{"formula": "orthorhombic Ba3GeS3O2", "sg": "Cmm2, No. 35", "xc": "PBEsol+D3", "remark": "doubtful", "me* [mₑ]": 0.65}
{"formula": "tetragonal SrAg2Te2 (strontium silver telluride)", "sg": "I4/mmm, No. 139", "xc": "r2SCAN meta-GGA", "mean atomic volume [Å^3/atom]": 27.9}
{"formula": "Pb4GeSn3", "sg": "Amm2", "case": "-0.8% biaxial strain in the (010) plane", "xc": "HSE06 hybrid DFT", "theoretical E_gap [eV]": 0.00}
{"formula": "trigonal Ti6O (titanium oxide)", "sg": "P-31m, No. 162", "case": "biaxially strained by +2% in the (11-20) plane", "xc": "WC", "electronic density of states near the Fermi level (within about 0.2 eV) [states/eV per atom]": 0.855}
{"formula": "cubic Ti7AlN2 (titanium aluminum nitride)", "sg": "Fm-3m, No. 225", "xc": "GGA-PBEsol", "electronic density of states near the Fermi level (within about 0.2 eV) [states/eV per atom]": 0.994, "modulus of rigidity (Hill average) [GPa]": 82.62, "E_VRH [GPa]": 214.0, "c11 [GPa]": 284.8, "c12 [GPa]": 118.4, "c44 [GPa]": 82.26}
{"formula": "hexagonal Ni-In-Sn compound Ni2InSn", "sg": "P-6m2, No. 187", "xc": "BEEF-vdW", "remark": "doubtful", "enthalpy of mixing ΔH_mix from the P63/mmc end members NiSn and NiIn [meV atom⁻¹]": -0.642}
{"formula": "rock-salt calcium selenide", "xc": "DFT-LDA", "mean atomic volume [Å^3/atom]": 24.3}
{"formula": "Ba2CuAu", "sg": "R3m", "xc": "HSE06 hybrid DFT", "ΔHf [eV atom⁻¹]": -0.39}